formula; symmetry; system; functional; remark; result
ZrMnO₃; R3̄; -; DFT-PBE; -; largest spin moment on one atom 4.491 μB
cubic NbN; -; under 7.5 GPa; optB88-vdW; doubtful; density of states within about 0.2 eV of the Fermi level 0.454 states/eV per atom
AlGa₂Sc₂N₅; R3m; -; SevenNet-0 (machine-learned potential); -; lowest optical phonon at the zone centre (negative if imaginary) 81.02 cm⁻¹
hexagonal ZnLiSb; -; under 6 GPa; PBE+D3; -; volume 18.5 Å³ per atom